Computed values

SnTiO3(010) surface (P21/m, no. 11) (7.5 Å film) was studied in optB86b-vdW, where its ionization energy equals 6.08 eV.

Fe7Ga3(100) surface (C2/m, no. 12) (12.7 Å film) was studied in HSE06, where its work function equals 4.15 eV.

Within r2SCAN, a Zn-on-Fe substitution (Zn_Fe) in Heusler FeCo2Ga (1 in 8) is found to have a substitution energy of 1.18 eV.

Within SOGGA, a neutral Nb vacancy in HfTa2NbC4 (Pmm2) (32-atom cell, from the pure elements) (remark: doubtful: it includes the strain energy of another functional's geometry) is found to have a formation energy of 5.62 eV.

A (001) film of Hf2IrPd (about 9 Å thick (on the ordered crystal's own axes), with Rh for the outermost Ir) was studied in r2SCAN, where its work function equals 4.11 eV.

Within LDA, the (100) surface of Ti2IrSi2 (P4/mbm) (12.2 Å film) is found to have a work function of 4.41 eV.

A Sb-on-Si substitution (Sb_Si) in SrSiO3 (Pna21, no. 33) (1 in 8) was studied in r2SCAN, where its net spin moment of the cell equals 1 μB and its largest spin moment on one atom equals 0.282 μB.

Within PBEsol, MgCd6SeTe6 (R3m, no. 160) is found to have a calculated widest gap near the Fermi level of 0.701 eV and a calculated gap between filled and empty levels of 0.701 eV.

Within LDA, ordered Ba0.5Sr1.5Au3 (Amm2, no. 38) is found to have a density of states within about 0.4 eV of the Fermi level of 0.423 states/eV per atom.

Within HSE06, a neutral vacant Zn site (Va_Zn) in Y2ZnAl3 (Fmmm, no. 69) (36-atom cell, from the pure elements) (remark: doubtful: it includes the strain energy of another functional's geometry) is found to have a formation energy of 1.73 eV.

Within PBEsol, BaPd4B (Pnma, no. 62) is found to have a volume of 16.8 Å³ per atom.

B8 BaO was studied in r2SCAN+rVV10, where its formation energy equals -2.83 eV per atom. Experiment gives BaO (Fm-3m) a formation enthalpy of -553.5 kJ/mol, or -2.868 eV/atom.